Computed values

- TiGe2, (001) slab, about 11 Å thick, with Nb for the outermost Ti: PBEsol mean distance to the nearest neighbour 2.618 Å, height between the outermost atoms 9.056 Å, distance from a replaced site to the nearest atom of the rest of the film 2.555 Å
- Zn2NiPt, (110) slab, about 9 Å thick ({101} on the underlying tetragonal axes), with Co for the outermost Ni: PBEsol mean distance to the nearest neighbour 2.517 Å, height between the outermost atoms 6.720 Å, distance from a replaced site to the nearest atom of the rest of the film 2.456 Å
- Ti2CN in P4/mmm, (110)-oriented surface, 4.2 Å film: PBEsol mean distance to the nearest neighbour 2.056 Å, distance between the film's outermost nuclei 2.205 Å, shortest distance between two atoms 2.022 Å
- CuPtHf2 in P4/mmm, (110)-oriented surface, 7.0 Å film: PBE mean distance to the nearest neighbour 2.786 Å, distance between the film's outermost nuclei 4.693 Å, shortest distance between two atoms 2.715 Å
- AlGaIn3Sb5 in R3m, (11-20)-oriented surface, 6.8 Å film: r²SCAN mean distance to the nearest neighbour 2.743 Å, distance between the film's outermost nuclei 5.234 Å, shortest distance between two atoms 2.631 Å
- KRbGeF6 in P3m1, (11-20)-oriented surface, 11.7 Å film: PBE mean distance to the nearest neighbour 2.035 Å, distance between the film's outermost nuclei 11.15 Å, shortest distance between two atoms 1.790 Å
- Co2GeSi in P21, (100) surface, 9.0 Å film: PBEsol mean distance to the nearest neighbour 2.311 Å, distance between the film's outermost nuclei 7.655 Å, shortest distance between two atoms 2.261 Å
- NiSi in Pmmn, (001)-oriented surface, 4.7 Å film: PBEsol mean distance to the nearest neighbour 2.317 Å, distance between the film's outermost nuclei 3.115 Å, shortest distance between two atoms 2.317 Å
- Ga3Al2P2As3 in Imm2, (100) surface, 4.0 Å film: PBE mean distance to the nearest neighbour 2.353 Å, distance between the film's outermost nuclei 2.847 Å, shortest distance between two atoms 2.307 Å
- Heusler AlFe2V, (110)-oriented surface, 4.0 Å film: PBEsol (remark: doubtful) mean distance to the nearest neighbour 2.274 Å, distance between the film's outermost nuclei 2.477 Å, shortest distance between two atoms 2.209 Å
- rutile SnO2, (100)-oriented surface, 12.1 Å film: PBE mean distance to the nearest neighbour 2.062 Å, distance between the film's outermost nuclei 11.81 Å, shortest distance between two atoms 2.026 Å
- TiHf2C3 in Immm, (010)-oriented surface, 6.8 Å film: PBEsol mean distance to the nearest neighbour 2.202 Å, distance between the film's outermost nuclei 4.525 Å, shortest distance between two atoms 2.116 Å
- AlGa4P2As3 in R3m, (11-20)-oriented surface, 5.9 Å film: LDA mean distance to the nearest neighbour 2.373 Å, distance between the film's outermost nuclei 4.481 Å, shortest distance between two atoms 2.300 Å
- Ga2SeS in R3m, 2D form, 1 layer: PBE+D3(BJ) mean distance to the nearest neighbour 2.421 Å, height between the outermost atoms 4.731 Å, lattice constant a 3.703 Å
- SnCd2O4 in Pbam, (010)-oriented surface, 5.0 Å film: PBEsol mean distance to the nearest neighbour 2.084 Å, distance between the film's outermost nuclei 3.492 Å, shortest distance between two atoms 2.051 Å
- Ga2PbGeTe2 in C2/m, 2D form, 2 layers: r²SCAN+D3(BJ) mean distance to the nearest neighbour 2.594 Å, height between the outermost atoms 20.47 Å, mean spacing of the layers 11.93 Å
- Sn3S4Se2 in C2/m, sheet, 2 layers: PBE+D3(BJ) mean distance to the nearest neighbour 2.605 Å, height between the outermost atoms 9.251 Å, mean spacing of the layers 5.935 Å
- GaIn2As2Sb in P3m1, (11-20)-oriented surface, 6.5 Å film: PBEsol mean distance to the nearest neighbour 2.588 Å, distance between the film's outermost nuclei 5.219 Å, shortest distance between two atoms 2.469 Å
- SrAs2O6 in P-31m, (11-20)-oriented surface, 4.9 Å film: PBEsol mean distance to the nearest neighbour 1.823 Å, distance between the film's outermost nuclei 4.166 Å, shortest distance between two atoms 1.679 Å
- D019 Fe3Ga in P63/mmc, (0001) surface, 6.2 Å film: PBEsol mean distance to the nearest neighbour 2.478 Å, distance between the film's outermost nuclei 4.526 Å, shortest distance between two atoms 2.457 Å
- B20 RuSi, (001)-oriented surface, 4.7 Å film: LDA mean distance to the nearest neighbour 2.362 Å, distance between the film's outermost nuclei 2.993 Å, shortest distance between two atoms 2.359 Å
- wurtzite InSb, (10-10)-oriented surface, 4.1 Å film: PBE mean distance to the nearest neighbour 2.853 Å, distance between the film's outermost nuclei 2.273 Å, shortest distance between two atoms 2.853 Å
- nickeline (NiAs) in P63/mmc, (11-20) surface, 7.3 Å film: PBE mean distance to the nearest neighbour 2.362 Å, distance between the film's outermost nuclei 5.604 Å, shortest distance between two atoms 2.318 Å
- MoWO5 in Amm2, (010)-oriented surface, 5.6 Å film: PBEsol mean distance to the nearest neighbour 1.856 Å, distance between the film's outermost nuclei 4.309 Å, shortest distance between two atoms 1.825 Å